Simulation summary

formula; space group; system; theory; remark; result
brownmillerite Sr2In2O5; -; strontium-site lanthanum; r²SCAN with HSE06 band edges; -; "(0/+) level relative to the valence band maximum 2.28 eV; (0/+) level's depth below the conduction band minimum 0.03 eV"
YAg(CO3)2; C2/c; (11-1) surface, ending in YCO2 over O; r2SCAN; -; E_surf 0.7 J/m^2
LiTiO(PO4); Pnma; (100) surface, ending in O over O, Ti, O2P and O; r2SCAN; -; E_surf 1.4 J/m^2
(010)-oriented C2H5AgN2O5 surface; P21/c, monoclinic; 2 O termination above H, from the bulk band edges; r²SCAN+rVV10; -; valence band maximum below the vacuum level 6.1 eV
Y3O4Br; Cmcm, orthorhombic; native yttrium interstitial, at the allowed chemical potentials that minimize its formation energy; r²SCAN with HSE06 band edges; -; "defect formation energy of the +3 charge state for EF at the valence band edge -9.24 eV; defect formation energy of the +2 charge state for EF at the valence band edge -4.93 eV; defect formation energy of the +1 charge state for EF at the valence band edge -0.39 eV; defect formation energy of the 0 charge state for EF at the valence band edge 5.10 eV; defect formation energy of the -1 charge state for EF at the valence band edge 11.05 eV"
ScAg2; I4/mmm; neutral Sc vacancy, Sc-rich; r2SCAN; -; ΔEf 2.6 eV
Nb5Cu4Si4; I4/m, tetragonal; Cu and Si on each other's sites, charge: 0; r2SCAN; -; ΔE for site exchange of a nearby atom pair 2.05 eV
(011)-oriented C6H12Ga4O18P6 surface; P-1, triclinic; a half-occupied layer of O termination above O, P, H, GaHO, a half-occupied layer of O and C, from the bulk band edges; r²SCAN+rVV10; -; valence band maximum below the vacuum level 10.5 eV
(111)-oriented La4PTe2S surface; P2/m, monoclinic; 2 La termination above PTe2S; r²SCAN+rVV10; -; displacement of surface lanthanum atoms away from the middle of the slab -0.20 Å
BaCuScTe2Se; Cmcm; Mg on Sc's site, in the growth that favours it most; r²SCAN+rVV10 with HSE06 band edges; -; "defect formation energy of the 0 charge state for EF at the valence band edge 0.77 eV; defect formation energy of the -1 charge state for EF at the valence band edge 0.78 eV"
wolframite-type ScTaO4; -; vacancy on the oxygen sublattice, 4g site at (0.28, 0.39, 0.06); r²SCAN with HSE06 band edges; further charges may be stable; "unpaired electron count at charge +2 0.00; unpaired electron count at charge +1 1; unpaired electron count at charge 0 0.00; unpaired electron count at charge -1 1"
Nb3.667V1.333Se4; I4/m, tetragonal; random alloy; r2SCAN; -; ΔHf -0.8 eV per atom
(100)-oriented Th2Ge surface; I4/mcm, tetragonal; Th termination above Ge; r2SCAN; -; work function Φ 2.7 eV
wurtzite AlN; P63mc; B on Al's site next to a vacancy of N; r2SCAN; "B_Al–v_N(-3) can rearrange into a lower defect; B_Al–v_N can rearrange into a lower defect"; metastable (3-/2-) level relative to the valence band maximum 4.85 eV
β-Ga2O3; C2/m, monoclinic; gallium-site lithium adjacent to gallium-site lithium; HSE06; the host may rearrange around Li_Ga–Li_Ga(+1); M_tot (q = +1) 1 μ_B
(01-1)-oriented C18H36La2O18S6 surface; P-1, triclinic; H (out of CH2) termination above H (out of H2S), a half-occupied layer of H, HS (out of H2S), O, CH (out of CH2) and CO; r²SCAN+rVV10; -; "energy of filled surface states above the top of the valence band 0.11 eV; tensile surface stress τ averaged over in-plane directions 0.2 N/m"
Na2Mg2NiH6; Pnma; H vacancy, site 8d at 0.22 0.48 0.87; r²SCAN with HSE06 band edges; -; "(0/+) level relative to the valence band maximum 0.98 eV; (0/+) level's depth below the conduction band minimum 1.62 eV; (-/0) level relative to the valence band maximum 1.63 eV; (-/0) level's depth below the conduction band minimum 0.97 eV"
MgO; Fm-3m, cubic; gold at an interstitial site; DD-RSH-CAM; further charges may be stable; "(+/3+) level relative to the valence band maximum 2.17 eV; (+/3+) level's depth below the conduction band minimum 6.39 eV; (0/+) level relative to the valence band maximum 6.51 eV; (0/+) level's depth below the conduction band minimum 2.05 eV; (-/0) level relative to the valence band maximum 6.80 eV; (-/0) level's depth below the conduction band minimum 1.77 eV"
(110)-oriented K3LiP2O7 surface; C2221, orthorhombic; O termination above Li and O; r2SCAN; -; "energy of filled surface states above the top of the valence band 0.75 eV; depth of empty surface states below the conduction band minimum 0.74 eV; tensile surface stress τ averaged over in-plane directions -0.2 N/m"
ordered CdSn0.5Si0.5P2; I-4, tetragonal; tin-site manganese; HSE06; -; "(0/+) level relative to the valence band maximum 0.03 eV; (0/+) level's depth below the conduction band minimum 1.92 eV; (-/0) level relative to the valence band maximum 0.52 eV; (-/0) level's depth below the conduction band minimum 1.43 eV; (2-/-) level relative to the valence band maximum 0.90 eV; (2-/-) level's depth below the conduction band minimum 1.05 eV"
LuV0.375Ni0.625O3; Pnma; random alloy; HSE06; -; calculated E_gap 1.3 eV
Y(CN2)F; P21/m, monoclinic; native yttrium interstitial; HSE06; -; "(+/3+) level relative to the valence band maximum 2.49 eV; (+/3+) level's depth below the conduction band minimum 2.07 eV; (0/+) level relative to the valence band maximum 3.56 eV; (0/+) level's depth below the conduction band minimum 0.99 eV"
HfSiO4; I41/amd; Cl on O's site; r²SCAN with HSE06 band edges; -; "(-/+) level relative to the valence band maximum 5.03 eV; (-/+) level's depth below the conduction band minimum 2.21 eV"
(11-20)-oriented SrNiO3 surface; P63mc, hexagonal; O termination above SrNiO; r²SCAN+U; -; displacement of surface oxygen atoms away from the middle of the slab -0.14 Å